Simulation summary

* Y at an Ta site in a-Ta₃₆Si₁₄N₅₀, mean over sites: r2SCAN meta-GGA (remark: a learned potential made the glass) QB(Y) 1.89 e, volume of the Bader basin of Y 12.1 Å^3, atomic magnetic moment of Y 0.0 Bohr magnetons, first-neighbour distance of the Y atom 2.26 Å
* atomic O adsorbed on fluorinated monoclinic ZrO2(001), with 7.5 bridging F per nm², coverage 0.93 per nm²: r2SCAN+rVV10 min. d(O–Zr), adsorbate O to surface Zr 2.09 Å, shortest bond length between adsorbate O and surface O 1.48 Å
* body-centered cubic elemental mercury: r2SCAN meta-GGA (remark: the lattice has imaginary phonons at 295 K in one or more functionals) lattice parameter a 3.773 Å
* wurtzite gallium(III) nitride (P6₃mc), boron–fluorine defect pair (B_Ga–F_N), charge +2, Cs symmetry, local vibrational mode: the 5th highest of 9, mostly of atoms other than the defect's B and F, in a phonon gap: r2SCAN meta-GGA (remark: its lab check passed, but had no case like this) harmonic vibrational frequency 490 cm-1, harmonic LVM frequency for ¹⁵N instead of ¹⁴N at one nitrogen located 1.53 Å from the defect boron 482 cm-1
* amorphous Al2O3, one N2 molecule, at one cell's bottleneck, centred 0.73 Å from the nearest atom of the undisturbed glass, closest contact N to O 1.95 Å: rev-vdW-DF2 on r2SCAN+rVV10 geometries (remark: not checked against measurements; a learned potential made the glass; bonds of the glass change; for the intact gas, which may also react with the glass; the gas is partly an ion, which semilocal DFT favours; one of the path's saddles is unconfirmed, so the barrier may be too low; a lower path may be missing) permeation activation energy EP (maximum along the most favorable pathway through the glass, measured from the free gas) 5.21 eV, energy barrier for diffusion along the easiest path through the glass (highest point minus lowest-energy site) 4.20 eV
* a-SiO₂ (4.1 OH/nm²), reaction O-H* + Mo(PhEt)2 → O-Mo(PhEt)(PhEt·H)* (Mo(PhEt)2 = bis(ethylbenzene)molybdenum) at a full inhibitor layer of acetic acid (bound by AcOH + OH* → C2H3O2* + H2O; 3.4 per nm²), less one molecule per cell,, 1.45 nm² cell: rev-vdW-DF2//r2SCAN+rVV10 (remark: not checked against measurements; a structure isn't fully relaxed; an unconfirmed saddle; one patch of a glass that a learned potential made; the slab has a lower form) Ea from the adsorbed state 1.97 eV
* reaction Mo(PhMe)2(g) + 7 HCHO(g) → Mo(s) + 7 C2H2(g) + 7 CO(g) + 8 H2(g): optB88-vdW//rev-vdW-DF2 (remark: this method missed its lab check, putting depositions too far uphill) electronic energy change of the reaction, ΔE 18.54 eV, reaction Gibbs energy at 200 °C with all gaseous species at partial pressures of 1 bar 6.72 eV, reaction Gibbs energy at 300 °C with all gaseous species at partial pressures of 1 bar 4.68 eV, reaction Gibbs energy at 400 °C with all gaseous species at partial pressures of 1 bar 2.62 eV
* gaseous SiH2FI⁻, doublet, anion of: fluoroiodosilane: ωB97X-D3(BJ) θ_H-Si-I 91 deg